Simulation summary

r2SCAN-D4/SMD//B3LYP-D4 run on the aqueous cleavage of the Ge-Ge bond of GeH2(GeH3)-GeH3 (a cluster model of germanium) by HF with acetic acid, 3 further explicit waters, etchant at 1 mol/L, its parts already together, direct path with no adduct (remark: this method missed its lab check) finished: Gibbs free energy of the reactant complex relative to the separated reactants at 25 °C = 28.4 kJ/mol, Gibbs energy of activation Δ‡G at 25 °C referenced to the separated reactants (Ge–F bond making, Ge–Ge bond breaking, 2 hydrogen transfers) = 151.9 kJ/mol, G(product complex) − G(separated reactants) at 25 °C = 39.4 kJ/mol
ωB97M-V/SMD//B3LYP-D4 run on F⁻-induced Hf–O bond scission in the HfO2 model cluster Hf(OH)3-OHf(OH)3 in water, 3 extra explicit H2O, [etchant] = 1 M, incoming ligand coordinates to the metal first (remark: this method missed its lab check; includes the metal's uptake of water; the metal may hold too few waters; forms with a further bridge, which can be much lower, were left out) finished: Gibbs free energy of the reactant complex relative to the separated reactants at 25 °C = -40.6 kJ/mol, G_rel of the 1st TS (forming Hf–F bond, 25 °C, zero at separated reactants) = -14.5 kJ/mol, ΔG of the intermediate vs. separated reactants (bond intact, new ligand other than H2O on the metal, 25 °C) = -101.9 kJ/mol, ΔG of TS2 vs. separated reactants (Hf–O cleavage, 25 °C) = -48.7 kJ/mol, G(product complex) − G(separated reactants) at 25 °C = -48.8 kJ/mol
LC-ωPBE-D3(BJ)/SMD//B3LYP-D4 run on wet-etch step in which aqueous OH⁻ breaks the Si-Ge bond of the SiGe cluster model SiH(GeH3)(SiH3)-GeH3, 3 additional explicit water molecules, 1 M etchant, direct pathway without adduct formation (remark: this method missed its lab check) finished: Gibbs free energy of the reactant complex relative to the separated reactants at 25 °C = 29.1 kJ/mol, relative free energy of the first TS at 25 °C (Si–O formation, Si–Ge rupture and H transfer, separated reactants taken as zero) = 74.5 kJ/mol, Gibbs free energy of the intermediate (bond cleaved, new group on the central atom) relative to the separated reactants at 25 °C = 46.3 kJ/mol, TS2 free energy referenced to the free reactants (H-transfer step, T = 25 °C) = 49.4 kJ/mol, G(product complex) − G(separated reactants) at 25 °C = -32.0 kJ/mol
LC-ωPBE-D3(BJ)/SMD//B3LYP-D4 run on Si–N bond cleavage in the silicon oxynitride cluster model Si(OSiH3)3-NHSiH3 by OH⁻ in aqueous solution, with 3 extra explicit water molecules and 1 M etchant, via an associative route (remark: this method missed its lab check) finished: Gibbs free energy of the reactant complex relative to the separated reactants at 25 °C = 36.6 kJ/mol, G_rel of the 1st TS (forming Si–O bond, 25 °C, zero at separated reactants) = 48.9 kJ/mol, Gibbs free energy of the first intermediate (adduct) relative to the separated reactants at 25 °C = 4.0 kJ/mol, TS2 free energy referenced to the free reactants (H-transfer step, T = 25 °C) = 41.4 kJ/mol, free energy of intermediate 2 (an adduct) with respect to the isolated reactants at 25 °C = 30.2 kJ/mol, G(product complex) − G(separated reactants) at 25 °C = -31.8 kJ/mol